DFT results

| Crystal | Symmetry | Theory | Mean Bader basin volume V_Bader of Ba [Å³] | Mean Bader basin volume V_Bader of Sr [Å³] | Mean Bader basin volume V_Bader of Sb [Å³] | Mean Bader basin volume V_Bader of O [Å³] |
|---|---|---|---|---|---|---|
| Ba2SrSbO6 | Fm-3m, #225 | r²SCAN | 25.0 | 14.9 | 8.6 | 15.2 |